Simulation summary

compound & symmetry & system & functional & remark & result & experiment \\
\hline
trigonal TiSnPtSe$_{6}$ & P312, #149 & 2D sheet, number of layers: 2 & LDA & doubtful: the gap is so narrow that the bands may be inverted & directionally averaged hole effective mass (harmonic mean) 0.228 m_e & - \\
orthorhombic In$_{2}$SeS & Pmn2$_{1}$, #31 & - & TASK & - & directionally averaged hole effective mass (harmonic mean) 0.453 m_e & - \\
rhombohedral Sr$_{4}$PbO$_{6}$ & R-3c, #167 & - & GGA-PBEsol & doubtful: two programs disagree under PBEsol & directionally averaged hole effective mass (harmonic mean) 2.556 m_e & - \\
tetragonal Hf$_{4}$Fe$_{2}$PdPtSb$_{4}$ & I-4, #82 & - & r2SCAN+rVV10 & doubtful & directionally averaged hole effective mass (harmonic mean) 1.242 m_e & - \\
PbMn2I6 & C2/m & - & r2SCAN+D3(BJ) & - & directionally averaged hole effective mass (harmonic mean) 0.919 m_e; maximum local spin moment 4.648 Bohr magnetons & - \\
hexagonal KBaSb & P6$_{3}$/mmc, #194 & - & mTASK & - & directionally averaged hole effective mass (harmonic mean) 0.282 m_e & - \\
triclinic Zn$_{5}$HgS$_{6}$ & P1, #1 & - & r2SCAN+D3(BJ) & - & directionally averaged hole effective mass (harmonic mean) 0.494 m_e; G$_{H}$ 37.46 GPa; E$_{VRH}$ 97.61 GPa; highest zone-center phonon frequency of the computed cell 360.6 cm⁻¹; Poisson's ratio (Voigt–Reuss–Hill average) 0.303; longitudinal wave speed c$_{L}$ in a polycrystal 4.933 km s⁻¹ & - \\
monoclinic In$_{2}$ZrCl$_{6}$ & C2/m, #12 & - & GGA-PBEsol & doubtful & directionally averaged hole effective mass (harmonic mean) 0.901 m_e & - \\
monoclinic SnGeSSe & P2$_{1}$/m, #11 & - & MS2 & - & directionally averaged hole effective mass (harmonic mean) 0.323 m_e & - \\
orthorhombic B$_{3}$P$_{2}$N & Cmcm, #63 & - & MGGAC & - & directionally averaged hole effective mass (harmonic mean) 0.337 m_e & - \\
wurtzite AlAs & P63mc & - & r²SCAN & - & directionally averaged hole effective mass (harmonic mean) 0.338 m_e; G$_{H}$ 43.74 GPa; E$_{VRH}$ 110.1 GPa; elastic stiffness coefficient c$_{11}$ 140.2 GPa; elastic stiffness coefficient c$_{12}$ 50.97 GPa; elastic stiffness coefficient c$_{13}$ 34.84 GPa & AlAs (F-43m): shear modulus 44 GPa, Young's modulus 116 GPa \\
Cd3ZnS3Se & Pmm2 & - & r²SCAN & - & directionally averaged hole effective mass (harmonic mean) 0.344 m_e & - \\